Simulation summary

hydroxylated α-Al₂O₃(0001) surface bearing 15.3 bridging OH per nm², reaction O-H* + Ge(NMe2)4 → O-Ge(NMe2)3* + HNMe2 (first ligand exchange), slab area 1.37 nm² per cell
functional: RPBE//r²SCAN+rVV10
remark: not checked against measurements
pre-reaction adsorption energy (negative = energetically favorable): 0.57 eV
ΔE from infinitely separated reactants to infinitely separated products: 0.90 eV
energy of reaction ΔEr at the most favourable site studied (reactants and products both separated): 0.80 eV
ΔE (separated reactants → adsorbed products, before desorption): 1.14 eV
desorption energy of the gas-phase product: -0.24 eV

Si(100)(2×1)-Cl, one Cl atop each dimer atom, etch step F(g) → F (on the site's own Si), with the surface's Si-Si (the named bond) parted (the first reaction of F• near the Si-Si back bond of (*Si)2SiCl2; once the site has reacted with 1 Cl2), 1.18 nm^2 surface supercell
functional: RPBE//r²SCAN+rVV10
remark: not checked against measurements; includes the strain of a crowded layer
adsorption energy of the reactant in the initial state, negative when bound: -0.62 eV